Computed values

NbHgI4 (No. 12)
functional: PET-MAD-S 1.6 (machine-learned potential)
remark: doubtful: it includes the strain energy of another functional's geometry
formation energy: -0.6 eV per atom

Cd6SSeTe4 (No. 8)
functional: DFT (LDA)
remark: doubtful: it includes the strain energy of another functional's geometry
formation energy: -0.3 eV per atom